Simulation summary

near-interface V_As at the cation-terminated In$_{0.5}$Ga$_{0.5}$As(001)/Al$_{2}$O$_{3}$ interface, at 7.9 Å into In$_{0.5}$Ga$_{0.5}$As off interface 1, the cation-terminated In$_{0.5}$Ga$_{0.5}$As (001) upper face bordering Al$_{2}$O$_{3}$, with bonds to 2 Ga and 2 In by DFT-r2SCAN (remark: one site in one model; one charge is only metastable; the defect moves or rebonds away from this site; not converged with the cell's size; the same calculation in HSE06 missed its lab check) -> transition level above valence band of In0.5Ga0.5As (-1/-3) 0.82 eV, transition level above valence band of In0.5Ga0.5As (-2/-3) 0.79 eV